* Sr3Pd6Bi2Sb (P-3m1, no. 164), neutral missing Pd atom, 36-atom supercell, referenced to the pure elements: PBEsol defect formation energy 0.8 eV
* PdAsN (P2_13, no. 198): WC theoretical band-gap energy 0.0 eV
* Hf4GeSi (P4/mcc, no. 124): r2SCAN atomic volume 19 Å³ per atom
* Sr4MoVO8 (Cmmm), neutral O vacancy (next to 1 Mo), 28-atom cell, from the pure elements: HSE06 (remark: doubtful: it includes the strain energy of another functional's geometry) defect formation energy 5.5 eV
* InSn2, (001) film, about 7 Å thick, with Pb for the outermost Sn: HSE06 theoretical band-gap energy 0.0 eV
* Sn3O4 (P2_1/c, no. 14), substitutional Ta on the Sn site (3-fold site), substituted fraction x = 1/12: r2SCAN total magnetic moment per cell 1 Bohr magnetons
* CdVO3 (Pnma, no. 62), (100)-oriented surface, 7.1 Å thick: PET-OMat-S (machine-learned potential) surface formation energy 0.6 J/m2
* CaHfSiO5 (C2/c, no. 15): PBEsol theoretical largest energy gap near the Fermi level 4.900 eV, theoretical highest occupied to lowest unoccupied eigenvalue gap 4.900 eV